Comparing methods with experiment: Curie-Weiss temperature

CsCuCl3 (P6122): calculated: r2SCAN+U+rVV10 13 K | measured: 3 K (single crystal)
Gd2Cl3 (C2/m): calculated: r2SCAN+rVV10 -362 K | measured: -180 K; -166 K
CrVF5 (C2/c): calculated: r2SCAN+U 17 K | measured: -51 K (magnetic susceptibility)
Ba2MnS3 (Pnma): calculated: r2SCAN -210 K | measured: -210 K (K2AgI3 type, Curie-Weiss fit above 300 K, magnetic susceptibility)